ωB97X-D3(BJ) predicts that gaseous Hf(OMe)4(PMe3)⁺ (doublet, cation of: tetramethoxo(trimethylphosphine)hafnium) has a Hirshfeld spin population on the trimethylphosphine ligand of 0.74.